Simulation summary

1. wurtzite AlN in P63mc, B on Al's site next to O on N's site, charge 0, spin 1/2, about Cs symmetry, nucleus: Al with 4 N at 1.88 to 1.93 Å and 1 B at 2.46 Å, 2.46 Å from the atom with the most spin, mean of 2 alike: DD-PBE0 on HSE06 geometries (remark: the isotropic part lacks core polarization) a_iso(²⁷Al) -10.5 MHz, axial part b of the aluminum-27 hyperfine interaction (A∥ = A_iso + 2b) 5.76 MHz